Simulation summary

RPBE on rescaled r2SCAN geometries run on WSi2 (tungsten disilicide) (space group I4/mmm, #139), nitrogen trapped by the silicon vacancy (remark: not checked against measurements) finished: log10 of the vacancies per host atom needed to trap half of the N (100 °C) = -19.9, log10 of the vacancies per host atom needed to trap half of the N (400 °C) = -11.1, log10 of the vacancies per host atom needed to trap half of the N (800 °C) = -7.1